Simulation summary

Q: What does r2SCAN meta-GGA give for CaPd₆U in P4/mmm?
A: The shortest Pd–Pd distance is 2.85 Å, the dNN(U–Pd) is 2.85 Å and the dNN(Ca–Pd) is 2.91 Å.